DFT results

Calculations on the reaction HfCl4 → HfCl3* + Cl* on dehydrated amorphous SiO₂ with 1.4 free OH groups per nm² and strained, exposed Si atoms (supercell area 1.45 nm², p_gas = 10 Pa) with transition-state theory on optB88-vdW//r²SCAN+rVV10 (remark: r2SCAN+rVV10 missed its lab check on sticking probabilities; one patch of a glass that a learned potential made; other bonds change too; the slab has a lower form; with estimated vibrations) yield a log10(k/s⁻¹) from the adsorbed state at 250 °C of 2.6.
With transition-state theory on HSE06-D3(BJ)//r²SCAN+rVV10, we obtain for the reaction O-H* + Hf(NMe2)4 → O-Hf(NMe2)3* + HNMe2 (Hf(NMe2)4 = tetrakis(dimethylamido)hafnium) at a full inhibitor layer of 1-octanethiol (bound by OctSH + OH* → C8H17S* + H2O; 4.2 per nm²), less one molecule per cell, on a-HfO₂ slab with 6.7 surface OH per nm² (supercell area 1.19 nm², p_gas = 10 Pa) (remark: not checked against measurements; an unconfirmed saddle; one patch of a glass that a learned potential made; with estimated vibrations) a log10(k/s⁻¹) from the adsorbed state at 250 °C of -7.9.
Calculations on the reaction Si(OH)(OtBu)3 → Si(OH)(OtBu)2* + OtBu* (Si(OH)(OtBu)3 = tris(tert-butoxy)(hydroxy)silane) at a full inhibitor layer of butanethiol (bound by BuSH → C4H9S* + ½ H2; 5.7 per nm²), less one molecule per cell, on Ru(0001) (clean surface) (supercell area 1.57 nm², p_gas = 10 Pa) with transition-state theory on rev-vdW-DF2//r²SCAN+rVV10 (remark: not checked against measurements; from a constrained structure, not a true saddle; with estimated vibrations) yield a log10(k/s⁻¹) from the adsorbed state at 250 °C of -59.2.
With transition-state theory on optB88-vdW//r²SCAN+rVV10, we obtain for the reaction Hf(NMe2)4 → Hf(NMe2)3* + NMe2* (Hf(NMe2)4 = tetrakis(dimethylamido)hafnium) at a full inhibitor layer of imidazole (bound by imidazole → C3H3N2* + ½ H2; 6.1 per nm²) on W(110) (clean surface) (supercell area 1.48 nm², p_gas = 10 Pa) (remark: not checked against measurements; from a constrained structure, not a true saddle; with estimated vibrations) a log10(k/s⁻¹) from the adsorbed state at 250 °C of -47.2.
Calculations on the reaction HfCl4 → HfCl3* + Cl* at a full inhibitor layer of CF3COOH (bound by CF3COOH → C2O2F3* + ½ H2; 6.1 per nm²), less one molecule per cell, on Cu(111) (clean surface) (supercell area 1.48 nm², p_gas = 10 Pa) with transition-state theory on optB88-vdW//r²SCAN+rVV10 (remark: not checked against measurements; from a constrained structure, not a true saddle; the inhibitors move aside, over an unknown barrier; the top may be a constrained point on the way into the layer; with estimated vibrations) yield a log10(k/s⁻¹) from the adsorbed state at 250 °C of 8.0, a decadic logarithm of the reverse reaction rate constant, k in s⁻¹, at 250 °C of 3.6 and a log₁₀ of the forward reaction rate per surface site (s⁻¹) at 250 °C, back reaction ignored of 2.2.